Simulation summary

We ran HSE06-D3(BJ)//r²SCAN+rVV10 on the reaction O-H* + GeH4 → O-GeH3* + H2 (first ligand exchange) on α-cristobalite SiO2(101) at a hydroxyl coverage of 4.9 nm⁻² (one OH per silanol Si) (cell area 1.63 nm²) (remark: not checked against measurements) and found that its reactant adsorption energy (negative if bound) is -0.27 eV, its ΔE from infinitely separated reactants to infinitely separated products is -0.19 eV, its ΔE_rxn from separated reactants to products still adsorbed on the surface is -0.28 eV and its energy cost of releasing the product molecule from the surface into the gas phase is 0.09 eV. When the reaction Ga(CH3)3(g) → Ga(CH3)2* + CH3* (dissociative adsorption) at the two atoms of one dimer (bare Si and bare Si) on 2×1-reconstructed Si(001) with all other surface sites terminated by Cl (cell area 2.36 nm²) is calculated with HSE06-D3(BJ)//r²SCAN+rVV10 (remark: not checked against measurements), the reactant adsorption energy (negative if bound) is -1.34 eV and the reaction energy ΔE (separated reactants → product) is -3.23 eV. When the reaction PH2C(CH3)3(g) → PH2* + C(CH3)3* (dissociative adsorption) at the two atoms of one dimer (bare Ge and bare Ge) on otherwise H-covered Ge(001) with a (2×1) reconstruction (2.56 nm² supercell) is calculated with RPBE//r²SCAN+rVV10 (remark: not checked against measurements), the adsorption energy before reaction (negative if bound) is -0.49 eV and the reaction energy from separated reactants to product is -0.74 eV.